Computed values

cubic TiN (Fm-3m), brittle cleavage along a (100) sheet of Fe solutes occupying Ti lattice sites, Fe at 2.79 atoms per nm² = 1 per 4 primitive cells of the plane, no net charge, fracture between atomic planes spaced 2.12 Å, Ti+N-terminated on both sides
functional: r²SCAN
largest atomic magnetic moment (at a rigid opening of 2.2 Å): 3.39 μB
largest atomic magnetic moment (rigidly separated, far apart): 3.36 μB

orthorhombic ZrSi2 (Cmcm), freestanding 0.93-nm-diameter nanowire oriented along the [100] direction, 15 atoms per unit cell, composition Zr5Si10
functional: PBEsol on rescaled r2SCAN geometries
remark: partly reconstructed from the ideal cut; its moments gain little, and may vanish with more k-points
largest atomic magnetic moment: 0.15 μB
lowest atomic magnetic moment (negative if opposed to the largest): 0.00 μB
net sum of the atomic magnetic moments (per 15-atom cell): 0.48 μB